Within r2SCAN, strontium hafnate (space group R-3, No. 148) (600 K) is found to have an a-axis lattice thermal conductivity of 4.3 W/(m·K), a lattice thermal conductivity along the b axis of 4.3 W/(m·K) and a lattice thermal conductivity κl in the c direction of 2.9 W/(m·K).